Computed values

r²SCAN predicts that diffusion of interstitial He in Ni-Al compound Ni$_2$Al$_3$ (P-3m1, #164) (at the highest saddle for diffusion within the (001) plane, He next to 2 Al and 2 Ni, host Al displaced off the lattice sites) has a vibrational quantum of He for the lower of two modes orthogonal to the reaction coordinate (rigid host) of 41 meV and a ħω of He (stiffer of two modes perpendicular to the path, fixed host) of 68 meV.